Computed values

TiTaNi₂Al₄ in Pmm2, #25 by SevenNet-0 (machine-learned potential) (remark: doubtful: it relaxed to a cell whose proportions differ from the given one's by over 8%) -> lowest Γ-point phonon frequency excluding acoustic modes (imaginary reported as negative) 60.19 cm⁻¹
AuInS₂ in P3m1, #156 by DFT-PBE (remark: doubtful) -> lattice parameter c 7.031 Å
TlI-type AgCl in Cmcm, #63 by DFT-PBEsol (remark: doubtful: it relaxed to a cell whose proportions differ from the given one's by over 8%) -> formation energy per atom -0.61 eV atom⁻¹ [experiment: AgCl (Fm-3m): formation enthalpy = -127 kJ/mol (298.15 K)]
Bi₃SbTe₆ in Pm, #6, uniaxial [100] strain of -1.2% by GFN1-xTB (tight binding) -> mean atomic volume 30.2 Å³ per atom
BaCaFe₂O₆ in P4/mmm, #123 by LAK -> magnetization M 0.80 μ_B/atom
tetragonal BaTiO3 in P4mm, +1.6% biaxial strain in the (110) plane by LDA+U -> calculated band-gap energy 1.98 eV [experiment: unstrained BaTiO3 (tetragonal, P4mm): band gap = 3.2 eV (approximate)]
Cs₃NbAl₂C₃ in P-62m, #189, [1-100], [11-20] shear strain component = +6.75% by DFT-r2SCAN (remark: doubtful: the gap is so narrow that the bands may be crossed or inverted) -> calculated band-gap energy 0.13 eV
HgMg₄Te₅ in I-4, #82 by PET-OMat-S (machine-learned potential) -> B0 33 GPa
WMoSe₄ in Pmma, #51 by GFN1-xTB (tight binding) (remark: doubtful: it relaxed to a cell whose proportions differ from the given one's by over 8%) -> directionally averaged hole effective mass (harmonic mean) 1.172 m_e
Sr2ZrNbO6 in P4/mmm by optB88-vdW (remark: doubtful: it includes the strain energy of another functional's geometry) -> formation energy per atom -3.44 eV atom⁻¹
Nb₂VN₃ in Immm, #71, at 4.5 GPa by DFT-PBEsol -> calculated band-gap energy 0.00 eV
Al2PAs in P3m1, +1.5% uniaxial strain along [11-20] by HSEsol -> calculated lowest direct band-gap energy E_dir 2.822 eV